Simulation summary

With PBEsol on r2SCAN+rVV10 geometries, we obtain for perovskite BaTiO3 with 2 K for Ba and 2 Ta for Ti in 8 formula units (one quasi-random cell, stress-free, space group Cm, pseudocubic axes a ≤ b ≤ c) (remark: this method missed its lab check) an electronic dielectric constant along a of 5.77, a high-frequency dielectric constant along b of 5.77 and an ε^∞_cc of 5.54.
Calculations on anatase TiO2 co-doped with 1 V on Ti and 1 N on O sites per 16 formula units (minimum-energy configuration among those sampled, fully optimized, Pm symmetry, axes as in undistorted anatase, ordered a ≤ b) with PBEsol on r2SCAN+rVV10 geometries (remark: this method missed its lab check) yield an electronic dielectric constant along a of 7.02, a high-frequency dielectric constant along b of 6.92 and an ε^∞_cc of 6.45.
With PBEsol on r2SCAN+rVV10 geometries, we obtain for anatase TiO2 co-doped with 1 Sb on Ti and 1 N on O sites per 16 formula units (minimum-energy configuration among those sampled, fully optimized, Pm symmetry, axes as in undistorted anatase, ordered a ≤ b) (remark: this method missed its lab check) an electronic dielectric constant along a of 6.63, a high-frequency dielectric constant along b of 6.78 and an ε^∞_cc of 6.27.
With PBEsol, we obtain for an anatase TiO2/SiO2 (001) superlattice (alternating layers 2 and 1 cation planes thick, no external stress, C2/c structure, ideal anatase setting with a ≤ b) (remark: the same calculation in PBEsol on the r2SCAN+rVV10 structure missed its lab check) an electronic dielectric constant along a of 5.50, a high-frequency dielectric constant along b of 5.50 and an ε^∞_cc of 5.41.